bixbyite In₂O₃ (space group Ia-3), In-site Ge complexed with In-site Zn, charge +1, spin 1/2, on the In site with 6 O at a mean 2.18 Å and the In site with 6 O at a mean 2.19 Å, about C1 symmetry, nucleus: In with 6 O at 2.16 to 2.26 Å, 2.26 Å from the atom with the most spin
functional: DD-PBE0 on HSE06 geometries
remark: a lower, rearranged state exists; the isotropic part lacks core polarization
indium-115 isotropic HFC constant: -78.6 MHz
¹¹⁵In anisotropic HF coupling A_aniso (A∥ = A_iso + 2A_aniso): -1.23 MHz